Computed values

- amorphous Hf50Y43Si7 oxide: r2SCAN with HSE06's shift (remark: a learned potential made the glass) calculated Tauc gap 5.64 eV, index of refraction (n) for 633 nm light 1.983